Calculations on CoGa2 [P4/mmm] (-1% biaxial strain in the (110) plane) with r²SCAN yield a phonon-limited resistivity at 300 K of 9.2 μΩ cm.

Calculations on Al2 Pt1 Ru3 Ti2 [P4/mmm] with PBEsol yield a phonon-limited resistivity at 300 K of 21.3 μΩ cm.

With PBEsol, we obtain for Ba2PtCu [Amm2] a phonon-limited resistivity at 300 K of 32.2 μΩ cm.

With PBEsol, we obtain for Sr2Sc [I4/mmm] (remark: doubtful) a phonon-limited resistivity at 300 K of 137.9 μΩ cm.

With PBEsol, we obtain for Ir2Cu [I4/mmm] a phonon-limited resistivity at 300 K of 11.7 μΩ cm.

With PBEsol, we obtain for ordered Mo0.5W1.5Ta [P2/m] a phonon-limited resistivity at 300 K of 4.6 μΩ cm.

Calculations on Ge1 S1 Sc2 [R-3m] with r²SCAN yield a phonon-limited resistivity at 300 K of 26.0 μΩ cm.

Calculations on Zr3Zn [I4/mmm] with PBEsol yield a phonon-limited resistivity at 300 K of 39.0 μΩ cm.

Calculations on Ta4ON [I-4m2] (on the lattice of Ta4CN) with PBEsol yield a phonon-limited resistivity at 300 K of 30.3 μΩ cm.

Calculations on Ti4 Zn3 [P6/mmm] with r²SCAN (remark: doubtful) yield a phonon-limited resistivity at 300 K of 63.8 μΩ cm.

With r²SCAN, we obtain for ordered TiTa0.5Nb1.5 [P3m1] (using the Ti2TaW3 cell parameters) a phonon-limited resistivity at 300 K of 49.4 μΩ cm.

With r²SCAN, we obtain for Si2 Ta1 Ti1 [Pmc21] a phonon-limited resistivity at 300 K of 32.7 μΩ cm.

When Nb2C (hcp, P63/mmc) is measured, the resistivity is 65 μΩ cm (298 K). Calculations on Nb2C [Pnnm] with r²SCAN yield a phonon-limited resistivity at 300 K of 21.1 μΩ cm.

With PBEsol, we obtain for Ga1 La1 Zn1 [Ima2] a phonon-limited resistivity at 300 K of 59.4 μΩ cm.

With PBEsol, we obtain for Ga1 Ir1 Nb1 [P-62m] a phonon-limited resistivity at 300 K of 43.2 μΩ cm.

With r²SCAN, we obtain for Mg1 Sc4 Zr1 [P4/mmm] a phonon-limited resistivity at 300 K of 79.9 μΩ cm.